- orthorhombic HgSTe4Zn4 (100) surface in Imm2, orthorhombic, 6.4 Å film: GGA-PBEsol ionization energy 5.4 eV